Simulation summary

With r²SCAN on HSE06 geometries, we obtain for substitutional Mo on the Ge site in rutile germanium(IV) oxide in No. 136 (charge 0, spin 1, about D2h symmetry, nucleus: Ge with 6 O at 1.88 to 1.90 Å, 3.45 Å from the atom with the most spin, mean of 4 alike) an e²qQ/h of ⁷³Ge of 13.0 MHz and a spin density integrated over the atom's Voronoi cell of 0.005 electrons.
Calculations on substitutional Ge on the La site next to substitutional Al on the La site in hexagonal lanthanum sesquioxide (charge 0, spin 1/2, about C1 symmetry, nucleus: Ge with 3 O at 1.80 to 1.83 Å, part of the defect and with the most spin) with DD-PBE0 on HSE06 geometries (remark: this charge is never the stable one) yield an e²qQ/h of ⁷³Ge of -14.4 MHz and a spin density integrated over the atom's Voronoi cell of 0.502 electrons.
Calculations on the Ge–vacancy pair in carbon (C) in No. 227 (charge -1, spin 1/2, about C2h symmetry, nucleus: Ge with 6 C at 2.00 to 2.02 Å, part of the defect, 2.02 Å from the atom with the most spin) with PBEsol on HSE06 geometries (remark: not a gapped ground state in this method) yield an e²qQ/h of ⁷³Ge of 19.5 MHz and a spin density integrated over the atom's Voronoi cell of 0.018 electrons.
With DD-PBE0 on HSE06 geometries, we obtain for substitutional Ge on the Al site next to substitutional C on the N site in wurtzite aluminium nitride (charge +1, spin 1/2, about Cs symmetry, nucleus: Ge with 3 N at 1.88 to 1.89 Å and 1 C at 1.89 Å, part of the defect, 1.89 Å from the atom with the most spin) an e²qQ/h of ⁷³Ge of 38.4 MHz and a spin density integrated over the atom's Voronoi cell of -0.001 electrons.
With DD-PBE0 on HSE06 geometries, we obtain for substitutional N on the O site next to substitutional Ge on the Y site in cubic yttrium sesquioxide (charge +1, spin 1/2, on the Y site with 6 O at a mean 2.28 Å, about C1 symmetry, nucleus: Ge with 3 O at 1.82 to 1.83 Å and 1 N at 1.86 Å, part of the defect, 1.86 Å from the atom with the most spin) an e²qQ/h of ⁷³Ge of 37.4 MHz and a spin density integrated over the atom's Voronoi cell of -0.009 electrons.
With PBEsol on HSE06 geometries, we obtain for the O vacancy next to substitutional Ge on the Zr site in baddeleyite (zirconium(IV) oxide) (charge -1, spin 1/2, on the O site with 3 Zr at a mean 2.09 Å, about C1 symmetry, nucleus: Ge with 2 O at 1.88 to 1.93 Å, part of the defect and with the most spin) an e²qQ/h of ⁷³Ge of -38.8 MHz and a spin density integrated over the atom's Voronoi cell of 0.406 electrons.
Calculations on substitutional Ge on the Al site next to substitutional Ga on the Al site in α-aluminum(III) oxide (charge 0, spin 1/2, about C3 symmetry, nucleus: Ge with 6 O at 1.97 to 2.12 Å, part of the defect and with the most spin) with PBEsol on HSE06 geometries (remark: this charge is never the stable one) yield an e²qQ/h of ⁷³Ge of -11.9 MHz and a spin density integrated over the atom's Voronoi cell of 0.363 electrons.